DFT results

InGaZnO$_{4}$ with an amorphous structure, O atom (neighbours Zn at 1.89 Å (which has 4 O), Zn at 1.91 Å (3 O), In at 2.07 Å (5 O); 2.46 Å from the defect) at an O vacancy (charge 0; the missing O was bonded to 1 In, 1 Ga and 1 Zn; nearest metals In at 1.4 Å, Ga at 1.6 Å, Zn at 2.3 Å, Zn at 2.8 Å and Zn at 3.0 Å), broadening width 1 eV, energies corrected to reproduce the experimental peak in ZnO / r²SCAN with a full core hole (remark: such values missed their lab check; a learned potential made the glass) / onset of the O K-edge absorption (where the cross-section reaches 0.25 Mb) 531.73 eV / centroid of the O K-edge absorption (over 528 to 548 eV) 538.47 eV / peak energy of the O K-edge absorption (1st of 3 peaks) 533.3 eV / peak energy of the O K-edge absorption (2nd of 3 peaks) 536.3 eV / peak energy of the O K-edge absorption (3rd of 3 peaks) 539.6 eV